Calculated properties

We ran DFT (LDA) on KScTe2 (space group No. 194) (remark: doubtful) and found that its average high-frequency dielectric constant is 9.098 and its n_avg (long-wavelength limit, mean over directions) is 3.016. When WInO4 (space group No. 12) is calculated with DFT-PBEsol, the Voigt–Reuss–Hill shear modulus is 84.83 GPa, the polycrystalline Young's modulus (Hill) is 223.9 GPa, the highest Gamma-point phonon wavenumber of the calculated cell is 812.6 cm⁻¹, the ν_H is 0.320, the speed of sound (longitudinal, polycrystalline) is 6.165 km s⁻¹ and the transverse sound velocity v_t of the polycrystalline aggregate is 3.175 km s⁻¹. When Sn3PtS6Se2 (space group No. 156) (+1.2% uniaxial strain along [11-20]) is calculated with r²SCAN+D3(BJ), the frequency of the lowest Γ-point optical mode (negative values denote imaginary frequencies) is 16.41 cm⁻¹. We ran MACE-MPA-0 (machine-learned potential) on Ge4Sn2SeTe5 (space group No. 156) and found that its bulk modulus K is 28 GPa. We ran DFT-PBEsol on La3GdY4Bi4 (space group No. 12) and found that its density of states within about 0.4 eV of the Fermi energy is 0.998 states/eV per atom, its spin polarization near E_F is -7.47 %, its Voigt–Reuss–Hill shear modulus is 35.28 GPa, its polycrystalline Young's modulus (Hill) is 87.99 GPa, its highest Gamma-point phonon wavenumber of the calculated cell is 141.3 cm⁻¹ and its max. atomic spin moment m_s is 7.237 μ_B. We ran N12 on AgPbSeF (space group P4/nmm) (-1% biaxial strain in the (001) plane) and found that its calculated direct band gap is 1.570 eV. We ran DFT-HSE06 on RbKAu2SeS (space group Amm2) (-0.5% biaxial strain in the (001) plane) and found that its calculated E_gap is 2.8 eV. We ran TM on InAl5AsSb5 (space group No. 156) (+1.5% biaxial strain in the (11-20) plane) and found that its mean atomic volume is 29 Å3/atom. We ran DFT-HSE06 on quaternary Heusler MnCoNiSn (space group F-43m) and found that its frequency of the lowest Γ-point optical mode (negative values denote imaginary frequencies) is 187.3 cm⁻¹. We ran BLYP on Ga3AsSb2 (space group No. 156) (on the lattice of Al3AsSb2) and found that its density of states within about 0.2 eV of the Fermi energy is 0.055 states/eV per atom. When LaZn2Al2 (space group P4/mmm) is calculated with WC, the ΔE_f is -0.4 eV per atom. When Cd2MnI5Cl (space group No. 8) (+3% uniaxial strain along [100]) is calculated with r²SCAN+rVV10, the length of lattice vector a is 7.348 Å, the b is 12.36 Å, the cell parameter along the c axis is 6.770 Å, the density ρ is 5.131 g/cc, the mean nearest-neighbour (NN) spacing is 2.792 Å and the shortest Cd–neighbor distance in the first coordination shell is 2.759 Å. When CaLaZr2O6 (space group No. 155) is calculated with WC (remark: doubtful: it includes the strain energy of another functional's geometry), the ΔE_f is -3.3 eV per atom. We ran Stillinger-Weber (force field) on CdHg3ZnTe5 (space group Imm2) (at 2 GPa) (remark: without LO-TO splitting) and found that its highest optical phonon frequency at Γ is 266 cm⁻¹. When V3PdCu (space group I4mm) is calculated with PET-OMat-S (machine-learned potential), the mean atomic volume is 13 Å3/atom. When C15b CaMgNi4 is calculated with DFT (LDA) (remark: doubtful: it includes the strain energy of another functional's geometry), the ΔE_f is -0.2 eV per atom. When TaGaSeCl4 (space group No. 5) (-3% uniaxial strain along [100]) is calculated with rev-vdW-DF2, the strain energy is 2.099 meV/atom and the tension-positive uniaxial stress is -0.677 GPa. When CdZn3O4 (space group No. 160) is calculated with DFT-r2SCAN, the ΔE_f is -1.5 eV per atom. When AgCuTlInTe4 (space group I-4) is calculated with B3LYP, the calculated E_gap is 0.3 eV. When Sn2Si3 (space group R-3m) is calculated with DFT-PBEsol, the mean atomic volume is 25 Å3/atom. We ran DFT-PBEsol on LiNa2SbSeS3 (space group Cm) and found that its mean atomic volume is 23 Å3/atom. When GdGa3O6 (space group No. 12) is calculated with DFT-HSE06, the magnetic moment per atom is 0.7 μB/atom. We ran DFT-r2SCAN on MgPbF6 (space group Fm-3m) and found that its conduction-band effective mass is 0.65 m_e. We ran DFT-PBEsol on MnHfN2 (space group P3m1) (on the lattice of ZnHfN2) and found that its density of states within about 0.2 eV of the Fermi energy is 0.782 states/eV per atom, its average v_F is 2.058 10⁵ m/s, its spin polarization near E_F is 45.56 % and its max. atomic spin moment m_s is 2.750 μ_B.